First-principles data

With mBEEF, we obtain for Mn3Au4 (space group I4/mmm) (remark: not the ground state) a near-Fermi-level density of states (DOS, window half-width ≈ 0.4 eV) of 0.486 states/eV per atom, a spin polarization near the Fermi level of -43.66 % and a maximum atom-resolved spin moment of 4.102 μ_B.
Calculations on the (010) facet of Ba<sub>2</sub>SiO<sub>2</sub>S<sub>2</sub> (space group P2<sub>1</sub>/m, no. 11) (9.1 Å thick film) with hybrid DFT (HSE06) yield a computed minimum direct energy gap of 4.304 eV.
Calculations on the neutral point defect Vac<sub>S</sub> (site 1 of 6) in Ag<sub>2</sub>In<sub>2</sub>SiS<sub>6</sub> (space group Cc, no. 9) (calculated in a cell of 44 atoms) with hybrid DFT (HSE06) yield a mean radial displacement of the defect's first coordination shell (positive outward) of 0.249 angstrom and a largest host-atom relaxation distance of 0.908 angstrom.
Calculations on the (100) facet of MgLa<sub>2</sub>Y (space group I-4m2, no. 119) (7.4 Å thick film) with DFT (r2SCAN) yield a nearest-neighbor distance averaged over all atoms of 3.333 angstrom, a distance between the top and bottom atomic planes of the slab of 4.804 angstrom and a minimum atomic pair distance r<sub>min</sub> of 3.189 angstrom.